We ran RPBE on rescaled r2SCAN geometries on an isolated [110] wire in vacuum, 0.43 nm in diameter, of cubic ZrN in Fm-3m, #225 (4 atoms per unit cell, composition Zr2N2) and found that its Fermi-level density of states D(EF) after broadening (EF lying in the energy gap) is 0.0032 states/(eV atom).

We ran RPBE on rescaled PBEsol geometries on a free-standing 1.31 nm diameter [110] nanowire of CoAl in Pm-3m (48 atoms per repeat, as Al24Co24) and found that its density of states at the Fermi level is 0.506 states/(eV atom).

We ran LDA on PBEsol geometries on chemical (antisite) disorder in orthorhombic TiSi2 in Fddd, #70 (chemical long-range order 0.51 on a scale from 0 for random to 1 for ordered) (remark: the lattice partly rebuilt itself on relaxing; a cell changed shape, which a film might not allow; not fully relaxed) and found that its density of states at the Fermi level is 0.52 states/(eV atom) and its energy per atom relative to the perfect crystal is 0.316 eV per atom.

We ran PBEsol on rescaled r2SCAN geometries on a freestanding (101) thin film (t = 0.59 nm) of tetragonal MoSi2 in I4/mmm, #139 (atomic layers: 6, termination: Si on Mo (both surfaces), as-cut outer layer spacing: 0.99 Å, adsorbate: O (ordered, top surface), coverage: 7.4 atoms/nm²) and found that its Fermi-level DOS normalized per conductor atom is 0.802 states/(eV atom).

We ran r2SCAN on a freestanding (110) thin film (t = 1.24 nm) of cubic CoSi in P2_13, #198 (24 layers of atoms, both sides ending in Si and cut 0.58 Å out from the next Co/Si plane) (remark: magnetic here, unlike the bulk, perhaps spuriously; functionals differ widely on its moments) and found that its density of states at the Fermi level is 0.292 states/(eV atom).

When antisite disorder in IrAl in Pm-3m (long-range order parameter 0.91, where 1 is ordered and 0 random) is calculated with LDA on PBEsol geometries (remark: a cell changed shape, which a film might not allow), the density of states at the Fermi level is 0.27 states/(eV atom) and the energy per atom relative to the perfect crystal is 0.116 eV per atom.

When a freestanding (010) thin film (t = 1.34 nm) of orthorhombic NiSi in Pnma, #62 (8 monolayers) is calculated with RPBE on rescaled r2SCAN geometries, the density of states at the Fermi level is 0.366 states/(eV atom).

We ran PBEsol on randomly placed Lu vacancies in LuSi in Cmcm (6.2 per 100 lattice sites, or 12% of the Lu sites) and found that its density of states at the Fermi level is 0.48 states/(eV atom).

When vacancies created by randomly removing Cu atoms in monoclinic CuAl in C2/m, #12 (Cu-site fraction 12%, overall site fraction 6.0/100) is calculated with LDA on PBEsol geometries, the density of states at the Fermi level is 0.22 states/(eV atom).

When random substitution of platinum by silicon in orthorhombic PtSi in Pnma, #62 (Pt-site fraction 12%, overall site fraction 6.0/100) is calculated with PBEsol (remark: the perfect host distorts too; many defects may have changed form on relaxing), the density of states at the Fermi level is 0.29 states/(eV atom).

We ran PBEsol + non-self-consistent spin-orbit coupling on rescaled r2SCAN geometries on an isolated [0001] wire in vacuum, 0.45 nm in diameter, of hexagonal Pd2Si in P-62m, #189 (4 atoms per unit cell, composition Pd2Si2) (remark: partly reconstructed from the ideal cut) and found that its Fermi-level density of states D(EF) after broadening (EF lying in the energy gap) is 0.0026 states/(eV atom).

We ran RPBE on rescaled r2SCAN geometries on a freestanding (100) thin film (t = 1.24 nm) of cubic CoSi2 in Fm-3m, #225 (9-atomic-layer slab, Si termination on both surfaces, ordered N overlayer adsorbed on the upper one at a coverage of 7.1 atoms/nm²) and found that its Fermi-level DOS normalized per conductor atom is 0.287 states/(eV atom).

When chemical (antisite) disorder in orthorhombic IrSi in Pnma, #62 (chemical long-range order 0.50 on a scale from 0 for random to 1 for ordered) is calculated with PBEsol (remark: the lattice partly rebuilt itself on relaxing; a cell changed shape, which a film might not allow; not fully relaxed), the density of states at the Fermi level is 0.36 states/(eV atom) and the energy per atom relative to the perfect crystal is 0.322 eV per atom.

When a freestanding (0001) thin film (t = 0.44 nm) of hexagonal TaSi2 in P6_222, #180 (2 monolayers) is calculated with r2SCAN, the density of states at the Fermi level is 0.531 states/(eV atom).

When Al2Lu (amorphous) (from a melt-quench simulation) is calculated with r2SCAN on PBEsol geometries (remark: a learned potential made the glass), the density of states at the Fermi level is 0.50 states/(eV atom) and the energy above the Fd-3m crystal is 0.252 eV/atom.

We ran r2SCAN on a free-standing 0.21 nm thick (110) film of RuAl in Pm-3m (1 atomic layer) (remark: magnetic here, unlike the bulk, perhaps spuriously) and found that its density of states at the Fermi level is 0.616 states/(eV atom).